bare monoclinic HfO2(001), F atom (bonded to Si, and to Hf of the surface; F-Si 1.69 Å, F-surface Hf 2.34 Å; one of 2 alike) of intact adsorbed SiF4, coverage 0.95 per nm²; r2SCAN ΔSCF on r2SCAN+rVV10 geometries (remark: not checked against measurements; the surface is metastable, as it has a lower form; at best metastable, as a reacted form is lower; a bond of the surface opens); chemical shift ΔEb of the fluorine 1s binding energy relative to fluorine bonded to silicon in SiF4 vapour: -2.51 eV; initial-state component of the F 1s binding energy shift with respect to F bound to Si in gaseous SiF4: -0.41 eV; screening contribution to the F 1s binding energy shift with respect to F bound to Si in gaseous SiF4: -2.10 eV